Computed values

Compound, Symmetry, System, Method, "Distance from the Rh atom to its nearest neighbour, As (charge -2) [Å]", Displacement of the Rh atom from the lattice site (charge -2) [Å]
InAl3As4, P-43m, "Rh on Al's site, an ordered alloy", HSE06, 2.44, 0.12